DFT results

Calculations on the (100) face of monoclinic palladium diphosphide (PdP₂) [C2/c, #15] (5.9 Å thick) with PET-OMAD-S+D3(BJ) (machine-learned potential) yield a surface energy of 1.39 J m⁻².
With LDA, we obtain for the (100) face of orthorhombic indium monochloride (InCl) [Cmcm, #63] (8.6 Å thick) (remark: doubtful: it includes the strain energy of another functional's geometry) a surface energy of 0.23 J m⁻².
With PET-OMat-S (machine-learned potential), we obtain for the (111) face of Cu3Au-type InLa₃ (8.8 Å thick) a surface energy of 0.61 J m⁻².
With PET-MAD-S 1.6 (machine-learned potential), we obtain for the (111) face of fluorite-type cobalt disilicide [Fm3̄m, #225] (18.4 Å thick) a surface energy of 1.50 J m⁻².
Calculations on the (112̄0) face of hexagonal Ge₃C [P6̄m2, #187] (5.4 Å thick) with PBE (remark: doubtful: it includes the strain energy of another functional's geometry) yield a surface energy of 0.17 J m⁻².
Calculations on the (110) face of tetragonal InAgYNa [P4mm, #99] (5.1 Å thick) with r2SCAN (remark: doubtful: it includes the strain energy of another functional's geometry) yield a surface energy of 0.61 J m⁻².
Calculations on the (110) face of B2 TiRu (6.5 Å thick) with PBEsol yield a surface energy of 2.85 J m⁻².
Calculations on the (112̄0) face of trigonal NaK₂Cl₃ [P3̄m1, #164] (4.3 Å thick) with PBE yield a surface energy of 0.21 J m⁻².
With PBE, we obtain for the (101̄0) face of rhombohedral GaInN₂ [R3̄m, #166] (5.5 Å thick) a surface energy of 0.96 J m⁻².
Calculations on the (110) face of rock-salt lead monotelluride [Fm3̄m, #225] (11.6 Å thick) with PBE yield a surface energy of 0.34 J m⁻².
Calculations on the (010) face of orthorhombic MoW [Cmmm, #65] (11.2 Å thick) with EAM (force field) yield a surface energy of 2.38 J m⁻².
Calculations on the (112̄0) face of β-disodium disulfide [P6₃/mmc, #194] (11.1 Å thick) with PW91 (remark: doubtful: it includes the strain energy of another functional's geometry) yield a surface energy of 0.40 J m⁻².
Calculations on the (110) face of cubic In₂RuLi [Fm3̄m, #225] (11.4 Å thick) with PET-MAD-S 1.6 (machine-learned potential) yield a surface energy of 1.00 J m⁻².
With MACE-MPA-0 (machine-learned potential), we obtain for the (001) face of β-TaNO (5.1 Å thick) a surface energy of 1.23 J m⁻².
With r²SCAN+rVV10, we obtain for the (100) surface of ZrTi5N6 [C2/m] (6.4 Å film) a surface energy of 1.99 J m⁻².
With MACE-MPA-0 (machine-learned potential), we obtain for the (112̄0) face of hexagonal AlY₂ScO₆ [P6̄m2, #187] (3.5 Å thick) a surface energy of 0.84 J m⁻².